We ran rev-vdW-DF2 on a (001)-oriented Mo3Nb4TiTe surface [P4/nmm] and found that its work function is 4.1 eV.